Simulation summary

monoclinic RuCo5 in P2/m; r2SCAN; N(E) within ~0.2 eV of EF 0.729 states/eV per atom; spin polarization near EF -40.79 %; largest atomic spin magnetic moment 1.968 μB
CuAuSn, (001) film, about 13 Å thick; PBEsol; N(E) within ~0.2 eV of EF 0.339 states/eV per atom